Simulation summary

monoclinic CsCuWS₄ [No. 11] by r2SCAN+rVV10 => quadrupole coupling size (Cu) 8.36 MHz, highest NQR line (Cu) 4.24 MHz, field gradient Vzz (W) -7.15 ×10²¹ V/m², field gradient's asymmetry (W) 0.29
trigonal Zr₃InCN [No. 164] by DFT-r2SCAN => volume 16.1 Å³ per atom
monoclinic K₂BeO₂ [No. 14] by r2SCAN shifted to the HSE06 gap => onset of direct absorption at 1 per μm 5.07 eV, calculated onset above band gap 0.44 eV, onset of direct absorption at 10 per μm 6.72 eV, direct absorption at 589 nm 0.00 per μm, efficiency of an ideal solar cell 0.5 μm thick by direct absorption 0.0 %
orthorhombic Mg₂Co₅Ge₄ [No. 69] by DFT-r2SCAN => plasma frequency 3.18 eV, rms Fermi velocity 3.64 ×10⁵ m/s, resistivity times mean free path 19.6 ×10⁻¹⁶ Ω m², lowest plasma frequency 2.30 eV, highest plasma frequency 4.35 eV, resistivity times mean free path along best axis 11.8 ×10⁻¹⁶ Ω m²
triclinic RbNp₂Cl₈ [No. 2] by r2SCAN+U => band centre from the Fermi level (filled shells, Cl 3p) -2.71 eV
rhombohedral Ba₆Sr₈Ir [No. 148], Ir-193 Mossbauer data by DFT-r2SCAN => isomer shift against Ir metal (Ir) 2.85 mm/s
monoclinic CsMgVI₆ [No. 5] by r2SCAN+U+rVV10 => hole mass (along a) 0.86 m_e, hole mass (along b) 3.5 m_e, hole mass (along c) 41 m_e
tetragonal CoNi₂Pt [No. 123] by DFT-r2SCAN => sizes of spin moments (with spin-orbit coupling, Co) 2.11 μB, sizes of spin moments (with spin-orbit coupling, Ni) 0.90 μB, sizes of spin moments (with spin-orbit coupling, Pt) 0.40 μB, net spin moment (with spin-orbit coupling) 4.06 μB per formula unit